Simulation summary

r2SCAN+SOC run on SnInAu2Ba (110) (P4/nmm, no. 129), 4.9 Å film (remark: doubtful: it includes the strain energy of another functional's geometry) finished: surface energy = 0.6 J/m²